- cubic SnPbZr6O8F12 [No. 216]: PBEsol hole effective mass m_h* harmonically averaged over directions 0.858 mₑ, enthalpy of mixing ΔH_mix from the Fm-3m end members PbZr3O4F6 and SnZr3O4F6 -0.118 meV/atom
- fluorite-type nickel disilicide, (110)-oriented surface, thickness t = 5.8 Å: LDA work function φ 5.12 eV [experiment: NiSi2 (Fm-3m): work function = 5.03 eV]
- C [Fd-3m], (111) surface, 10.3 Å film, hydrogen-capped: HSE06@PBE CBM depth below vacuum 0.69 eV
- Hf2TiS6, neutral Hf vacancy in a sheet, 36-atom cell, from the pure elements: PET-OMat-S (machine-learned potential) E_f 8.62 eV